Calculations on NiCoV$_2$ (No. 123) with DFT-r2SCAN yield a mean Bader basin volume (V) of 10.0 Å³, a mean Bader basin volume (Co) of 13.1 Å³ and a mean Bader basin volume (Ni) of 13.2 Å³.

Calculations on ZnAuLa$_4$ (No. 62) with DFT-r2SCAN yield a states at Fermi level with spin-orbit coupling of 0.98 per eV per atom.

With DFT-r2SCAN, we obtain for InZn$_2$Zr$_2$ (No. 65) an electrons per atom (filled shells, In 5p) of 2.7 and a band centre from the Fermi level (filled shells, In 5p) of -2.51 eV.

Calculations on La4IrSi (P21/m) with DFT-r2SCAN yield a states at the Fermi level per eV per atom of its element (La 5d) of 0.98, a states at the Fermi level per eV per atom of its element (La 4f) of 0.10, a states at the Fermi level per eV per atom of its element (Ir 5d) of 0.23 and a states at the Fermi level per eV per atom of its element (Si 3p) of 0.30.

Calculations on langasite-type HfGa$_5$La$_3$O$_{14}$ with DFT-r2SCAN yield an electrons per atom (filled shells, Ga 4p) of 0.8, a band centre from the valence band top (filled shells, Ga 4p) of -2.87 eV, an electrons per atom (filled shells, Hf 5d) of 1.7, a band centre from the valence band top (filled shells, Hf 5d) of -2.66 eV, an electrons per atom (filled shells, O 2p) of 4.9 and a band centre from the valence band top (filled shells, O 2p) of -1.66 eV.

Calculations on ZnNiZr (No. 189) with DFT-r2SCAN yield a resistivity times mean free path along worst axis of 16.9 ×10⁻¹⁶ Ω m².

With DFT-r2SCAN, we obtain for ZnNiMgY (No. 216) a states at the Fermi level per eV per atom of its element (Y 4d) of 0.84, a states at the Fermi level per eV per atom of its element (Ni 3d) of 0.59 and a states at the Fermi level per eV per atom of its element (Zn 3d) of 0.011.

Calculations on Rh$_4$Mg$_3$Sc (No. 166) with DFT-r2SCAN yield a formation energy of -0.67 eV per atom.

Calculations on InPt$_2$Zr$_2$ (No. 127) with DFT-r2SCAN yield an interband ε2 (3 eV) of 16 and an interband ε2 (5 eV) of 11.

With DFT-r2SCAN, we obtain for WMo5Rh6 (Cmmm) a permittivity at 633 nm (ε1) of -4.1 and a permittivity at 633 nm (ε2) of 42.

Calculations on Cu$_3$SbTe$_4$ (No. 121) with r²SCAN+rVV10 yield a mean interband ε2 from 800 to 2500 nm of 12.

Calculations on Ni$_2$CuRb$_3$F$_9$ (No. 12) with r²SCAN+U shifted to the HSE06 gap yield a refractive index at 589 nm (at 35° from a) of 1.51, a refractive index at 589 nm (along b) of 1.55 and a refractive index at 589 nm (at 38° from c) of 1.55.